Computed values

According to RPBE//r²SCAN+rVV10, the etch reaction CdF2(s) + NH3(g) → CdF2(NH3)(g) of crystalline CdF2 (Fm-3m) (remark: only r2SCAN+rVV10 has a lab check's verdict) has an energy change of the overall reaction per etched atom of 0.96 eV.

According to r²SCAN+rVV10, the reaction Hf* + 4 F* + 2 H2(g) → HfH2F2(g) + 2 HF(g) at the added Hf atom (originally bonded to 6 F) on HfF4(100) with one added HfF4 unit (1.52 nm² cell) (remark: this method missed its lab check on which materials etch) has an energy change of the overall reaction per etched atom of 6.62 eV.

According to r²SCAN+rVV10, the reaction Y* + 3 F* + Al(CH3)3(g) → YF2(CH3)(g) + AlF(CH3)2(g) at the added Y atom (originally bonded to 6 F) on YF3(010) with one added YF3 unit (1.66 nm² cell) (remark: this method missed its lab check on which materials etch) has an energy change of the overall reaction per etched atom of 4.05 eV.